Computed values

- isolated Rh adatom on H-covered Si(111) (H bound 1:1 to the top-layer Si atoms): PBEsol (remark: the same calculation in r2SCAN+rVV10 missed its lab check on metal adatoms; it lies within the top layers, so is no ordinary adatom) adatom adsorption energy, E_ads = E(slab+atom) − E(slab) − E(atom) -5.760 eV
- a single W adatom on bare ZrN(100): rev-vdW-DF2 (remark: the same calculation in r2SCAN+rVV10 missed its lab check on metal adatoms; the program warned about an electronic state) adatom adsorption energy, E_ads = E(slab+atom) − E(slab) − E(atom) -4.605 eV
- single Y adatom on monolayer MoS2: r2SCAN+rVV10 (remark: this method missed its lab check on metal adatoms) adatom adsorption energy, E_ads = E(slab+atom) − E(slab) − E(atom) -2.577 eV
- single Ta adatom on unpassivated Ti-terminated TiN(111): rev-vdW-DF2 (remark: the same calculation in r2SCAN+rVV10 missed its lab check on metal adatoms) adatom adsorption energy, E_ads = E(slab+atom) − E(slab) − E(atom) -6.199 eV
- Ru on Ta(110)-supported pseudomorphic bilayer Nb (one adatom): r2SCAN+rVV10 (remark: this method missed its lab check on metal adatoms; the added element's arrangement is assumed) adatom adsorption energy, E_ads = E(slab+atom) − E(slab) − E(atom) -6.201 eV
- single Mo adatom on one layer of pseudomorphic Ag on W(110): r2SCAN+rVV10 (remark: this method missed its lab check on metal adatoms; the clean slab's structure differs between functionals; the added element's arrangement is assumed) adatom adsorption energy, E_ads = E(slab+atom) − E(slab) − E(atom) -2.304 eV
- a single Mo adatom on Cu(111) under 1.5% of biaxial compression: r2SCAN+rVV10 (remark: this method missed its lab check on metal adatoms) adatom adsorption energy, E_ads = E(slab+atom) − E(slab) − E(atom) -2.540 eV
- a single Co adatom on one layer of pseudomorphic Rh on Ru(0001): r2SCAN+rVV10 (remark: this method missed its lab check on metal adatoms; the added element's arrangement is assumed) adatom adsorption energy, E_ads = E(slab+atom) − E(slab) − E(atom) -3.735 eV
- a single Mo adatom on Mo(110) with Al in a quarter of its top layer: PBEsol (remark: the same calculation in r2SCAN+rVV10 missed its lab check on metal adatoms; the added element's arrangement is assumed) adatom adsorption energy, E_ads = E(slab+atom) − E(slab) − E(atom) -5.683 eV
- a single Cr adatom on bare θ-TaN(0001), ending in Ta: rev-vdW-DF2 (remark: the same calculation in r2SCAN+rVV10 missed its lab check on metal adatoms) adatom adsorption energy, E_ads = E(slab+atom) − E(slab) − E(atom) -3.440 eV
- lone Mo ad-atom on Fe(100): r2SCAN+rVV10 (remark: this method missed its lab check on metal adatoms) adatom adsorption energy, E_ads = E(slab+atom) − E(slab) − E(atom) -3.667 eV
- Co monomer on bare GaN(10-10): PBEsol (remark: the same calculation in r2SCAN+rVV10 missed its lab check on metal adatoms; functionals disagree on its spin) adatom adsorption energy, E_ads = E(slab+atom) − E(slab) − E(atom) -3.177 eV
- Pt monomer on bare InP(110): r2SCAN+rVV10 (remark: this method missed its lab check on metal adatoms; the adatom is metastable, as it's lower once it enters or rearranges the surface) adatom adsorption energy, E_ads = E(slab+atom) − E(slab) − E(atom) -5.062 eV
- single Ir adatom on the Ir_0.75Cr_0.25 surface alloy on Ir(111) (alloyed in the top layer only): r2SCAN+rVV10 (remark: this method missed its lab check on metal adatoms; the program warned about an electronic state; the added element's arrangement is assumed) adatom adsorption energy, E_ads = E(slab+atom) − E(slab) − E(atom) -5.630 eV
- a single Cu adatom on Co(0001) with Bi in a quarter of its top layer: r2SCAN+rVV10 (remark: this method missed its lab check on metal adatoms; the adatom is metastable, as it's lower once it enters or rearranges the surface; the added element's arrangement is assumed) adatom adsorption energy, E_ads = E(slab+atom) − E(slab) − E(atom) -3.020 eV
- lone Ce ad-atom on Ag(111): RPBE (remark: the same calculation in r2SCAN+rVV10 missed its lab check on metal adatoms) adatom adsorption energy, E_ads = E(slab+atom) − E(slab) − E(atom) -2.619 eV